First-principles data

We ran r2SCAN meta-GGA on C₂TaTiV (space group #5) and found that its average DOS within approximately ±0.4 eV of the Fermi level is 0.447 states/eV per atom, its maximum zone-centre vibrational frequency of the computational cell is 812.4 cm-1 and its E_mix (ref. TiTa₂C₂ and TiV₂C₂, both Immm) is 35.55 meV atom⁻¹.
When C₂GeSi₂Sn (space group #156) is calculated with DFT (PBEsol) (remark: doubtful: the k-mesh, or the interpolation on it, may be too coarse), the resistivity ρ at 300 K is 33 μΩ·cm.
We ran DFT (PBEsol) on Si₂Ta₂W (space group #127) and found that its lowest optical phonon frequency at Γ (imaginary shown as negative) is 93.93 cm-1, its phonon resistivity ρph perpendicular to c at T = 300 K is 37.14 μΩ·cm, its 300 K lattice-scattering resistivity along c is 55.12 μΩ·cm, its EPC constant λ is 0.644 and its mean free path le of conduction electrons at 300 K is 3.482 nm.
We ran PET-OMat-S (machine-learned potential) on K₂PdSe₂ (space group #71) and found that its average volume per atom is 28 Å3/atom.
When IrGa2 (space group P-62m) is calculated with r2SCAN meta-GGA, the average DOS within approximately ±0.2 eV of the Fermi level is 0.285 states/eV per atom.
We ran PBE0-1/3 on Ca₂O₄Pt (space group #65) and found that its calculated bandgap energy is 4.8 eV.
Experimentally, MgTe (wurtzite, P63mc) has a density of 3.85 g/cm³. When MgTe (space group #8) is calculated with r2SCAN meta-GGA, the D_calc is 3.731 g/cm3, the average nearest-neighbor distance ⟨dNN⟩ is 2.799 Å and the average nearest-neighbor distance around Te (CN = 4) is 2.800 Å.
We ran DFT-LDA on ordered Sn₀.₂₅Si₀.₂₅Ge₀.₅ (space group #12) and found that its average volume per atom is 24 Å3/atom.